First-principles data

Crystal, System, Method, Remark, Lowest segregation energy relative to the same kind of site in bulk RuAl (negative if bound) [eV]
Co substituting for Ru at the Σ5 (210)[001] symmetric tilt grain boundary in CsCl-type RuAl, 0.84 solute atoms per nm², RPBE, not checked against measurements; the functionals disagree on the sign, 0.04